Calculated properties

| crystal | symmetry | case | theory | result |
|---|---|---|---|---|
| Nb7Mo | I4/mmm | - | GFN1-xTB (tight binding) | lowest optical phonon at the zone centre (negative if imaginary) 93.82 cm⁻¹ |
| In5AlN4Sb2 | Pmm2 | - | PET-OMat-S (machine-learned potential) | lowest optical phonon at the zone centre (negative if imaginary) -165.3 cm⁻¹ |
| Cd4AgAl3 | P4/mmm | - | PET-MAD-S 1.6 (machine-learned potential) | lowest optical phonon at the zone centre (negative if imaginary) 24.52 cm⁻¹ |
| AlGa4NAs4 | R3m | - | PET-MAD-S 1.6 (machine-learned potential) | lowest optical phonon at the zone centre (negative if imaginary) 46.25 cm⁻¹ |
| CsNa2As | Fm-3m | - | PET-OMat-S (machine-learned potential) | lowest optical phonon at the zone centre (negative if imaginary) 56.56 cm⁻¹ |
| NaCoC4O4 | I-4m2 | - | PET-OMat-S (machine-learned potential) | lowest optical phonon at the zone centre (negative if imaginary) 37.27 cm⁻¹ |
| Sc4Sb2SiP | P-3m1 | - | DFT-PBEsol | lowest optical phonon at the zone centre (negative if imaginary) 75.22 cm⁻¹ |
| Ni5CuAl4 | P4/mmm | - | PET-OMat-S (machine-learned potential) | lowest optical phonon at the zone centre (negative if imaginary) 92.50 cm⁻¹ |
| CaAg2SnS4 | I-42m | - | PET-OMAD-S (machine-learned potential) | lowest optical phonon at the zone centre (negative if imaginary) 31.69 cm⁻¹ |
| Y6C2N | C2/m | - | SevenNet-l3i5 (machine-learned potential) | lowest optical phonon at the zone centre (negative if imaginary) 86.86 cm⁻¹ |
| LuHOSe | P21/m | - | SevenNet-0 (machine-learned potential) | lowest optical phonon at the zone centre (negative if imaginary) 69.91 cm⁻¹ |
| NaLi2LaBi2 | P-3m1 | - | DFT-PBEsol | lowest optical phonon at the zone centre (negative if imaginary) 66.57 cm⁻¹ |
| L12 TiPd3 | - | - | DFT-r2SCAN | lowest optical phonon at the zone centre (negative if imaginary) 138.2 cm⁻¹ |
| YSeCl | Pmmn | - | rev-vdW-DF2 | lowest optical phonon at the zone centre (negative if imaginary) 66.11 cm⁻¹; onset of strong absorption (10 per μm) 2.925 eV; reflectance at 589 nm 20.48 %; refractive index at 589 nm 2.653; extinction coefficient at 589 nm 0.000; refractive index at 193 nm 2.187 |
| Ga2SeS | R3m | +2% biaxial strain parallel to (0001) | PET-OMat-S+D3(BJ) (machine-learned potential) | lowest optical phonon at the zone centre (negative if imaginary) 56.96 cm⁻¹ |
| Ti2Ir3Ru3 | P-3m1 | - | DFT-PBEsol | lowest optical phonon at the zone centre (negative if imaginary) 82.06 cm⁻¹ |
| Cu2TiF6 | P-31m | - | DFT-PBEsol | lowest optical phonon at the zone centre (negative if imaginary) 57.72 cm⁻¹ |
| ThSeF2 | Pmmn | - | DFT-PBEsol | lowest optical phonon at the zone centre (negative if imaginary) 73.56 cm⁻¹; mean electronic relative permittivity 6.164; long-wavelength refractive index (mean over directions) 2.483 |
| Y3InS6 | Cmc21 | - | PET-MAD-S 1.6 (machine-learned potential) | lowest optical phonon at the zone centre (negative if imaginary) 62.41 cm⁻¹ |
| RuNi3Co2 | P3m1 | - | PET-OMat-S (machine-learned potential) | lowest optical phonon at the zone centre (negative if imaginary) 73.39 cm⁻¹ |
| Pd6Ga | R-3 | - | MACE-MPA-0 (machine-learned potential) | lowest optical phonon at the zone centre (negative if imaginary) -34.89 cm⁻¹ |
| MgCdY6Zn4 | P4/mmm | - | DFT-PBEsol | lowest optical phonon at the zone centre (negative if imaginary) 40.63 cm⁻¹ |
| ScSb3Se4Te2 | Cm | - | PET-OMat-S+D3(BJ) (machine-learned potential) | lowest optical phonon at the zone centre (negative if imaginary) 44.95 cm⁻¹ |
| Hf2CrMn | Fm-3m | - | SevenNet-l3i5 (machine-learned potential) | lowest optical phonon at the zone centre (negative if imaginary) 97.41 cm⁻¹ |
| HfCuF6 | R-3 | - | SevenNet-0 (machine-learned potential) | lowest optical phonon at the zone centre (negative if imaginary) 45.54 cm⁻¹ |
| Hg6S4SeTe | P3m1 | - | Stillinger-Weber (force field) | lowest optical phonon at the zone centre (negative if imaginary) 22.94 cm⁻¹ |
| V5RhAl2 | P-4m2 | - | MACE-MPA-0 (machine-learned potential) | lowest optical phonon at the zone centre (negative if imaginary) 106.8 cm⁻¹ |
| C3H20N4S10 | Fmm2 | - | MACE-MPA-0+D3(BJ) (machine-learned potential) | lowest optical phonon at the zone centre (negative if imaginary) -30.43 cm⁻¹ |
| In2SeS | R3m | - | r2SCAN+D3(BJ) | lowest optical phonon at the zone centre (negative if imaginary) 44.32 cm⁻¹ |
| Hf3MoCo2Ge3 | Amm2 | - | SevenNet-0 (machine-learned potential) | lowest optical phonon at the zone centre (negative if imaginary) 70.45 cm⁻¹ |
| HgCdSeTe | P3m1 | - | Stillinger-Weber (force field) | lowest optical phonon at the zone centre (negative if imaginary) 32.91 cm⁻¹ |
| IrHgS4 | P2/m | - | PET-MAD-S 1.6 (machine-learned potential) | lowest optical phonon at the zone centre (negative if imaginary) 63.40 cm⁻¹ |